compound & case & theory & remark & minimum segregation energy over all sites, relative to a substitutional site in bulk Mo (negative if bound) [eV] \\
\hline
In-doped Σ9 (221)[1-10] symmetric tilt grain boundary in bcc Mo & one solute atom per 0.89 nm² & RPBE & the same calculation in r2SCAN missed its lab check & -1.27 \\